Simulation summary

formula; case; theory; remark; result
Mo(110)/wz-Al0.67Sc0.33N(0001)/Mo(110) heterostructure under short-circuit conditions; 8 cation planes thick, ordered alloy with zigzag chains of the rarer cation, bcc Mo strained to fit the film, abrupt single-domain model, with 1/3 H added for each outermost cation at its top interface, polarized away from the top interface; PBEsol on r²SCAN+rVV10 geometries; the same calculation in HSE06 missed its lab check; "electron injection barrier at the electrode from which the polarization points away 0.85 eV; n-type Schottky barrier with polarisation pointing towards the interface 1.15 eV; hole barrier Φh at the interface with negative bound polarization charge 1.97 eV; φBp at the interface where P points from the film into the electrode 1.67 eV"
a shorted capacitor of polar (Pca21) Hf0.5Zr0.5O2 (001) between Ti-ended TiN(111) electrodes; 8 cation planes thick, ordered alloy, rock-salt TiN strained to fit the film, abrupt single-domain model, polarization counted from cubic fluorite, with 1/6 O added for each outermost cation at its top interface, polarized away from the top interface; HSE06 band edges on the r²SCAN+rVV10 line-up; "this method missed its lab check; the film became distorted at an interface"; n-type Schottky barrier with polarisation pointing towards the interface 0.82 eV